Calculated properties

Crystal  Functional  Remark  Activation enthalpy at 298 K (from separated reactants, singlet path) [kJ/mol]
the gas-phase silylation W((CH3)3CN)2(N(CH3)2)2 + Si2H6 → W((CH3)3CN)2(N(CH3)2)(SiH3) + SiH3N(CH3)2  PW6B95-D3(BJ)//ωB97X-D3(BJ)  not checked against measurements  58.2